First-principles data

rMS-RPBEl run on TiZn (P4/nmm, No. 129), in the TiAg lattice finished: density of states within about 0.2 eV of the Fermi energy = 0.911 states/eV per atom